Simulation summary

Q: What does r2SCAN give for an O interstitial defect in Hf2IrMn [Amm2]?
A: The binding energy of one added O atom is 4.37 eV, the volume that one added O atom takes up is 4.2 Å³ and the change of the cell's net moment with one O atom added is -0.09 μB.